Computed values

Pd₃NiSb₈ in #148, neutral Sb_Pd center, 24 atoms per supercell, pure elements as reference by r2SCAN => ΔEf 1.88 eV
FrSbO3 in P-1, neutral O vacancy, 30-atom cell, from the pure elements by r2SCAN (remark: doubtful: this method may have relaxed the cell to another structure than the given one) => ΔEf 3.84 eV
Fe4IrCoSi2 in P-4m2, neutral Co-on-Ir antisite, 32-atom cell, from the pure elements by r2SCAN => ΔEf 0.26 eV
clinohedrite (CaH₂ZnSiO₅), neutral Va_Si center, 40 atoms per supercell, pure elements as reference by PBEsol => ΔEf 12.60 eV
SnPtSe₄ in #164, neutral Va_Sn center, 24 atoms per supercell, pure elements as reference by optB88-vdW (remark: doubtful: it includes the strain energy of another functional's geometry) => ΔEf 2.49 eV
CdHg₅Te₆ in #156, neutral Va_Hg center (site 1 of 5), 36 atoms per supercell, pure elements as reference by HSE06 (remark: doubtful: it includes the strain energy of another functional's geometry) => ΔEf 2.32 eV
KNa₂NiO₂ in #139, neutral Va_Na center, 30 atoms per supercell, pure elements as reference by r2SCAN+rVV10 (remark: doubtful: the cells may be in different spin or electronic states, so their differences needn't come from the stated change) => ΔEf 0.64 eV
KYGeS4 in P21, neutral S vacancy (site 1 of 4), 28-atom cell, from the pure elements by PBEsol => ΔEf 1.75 eV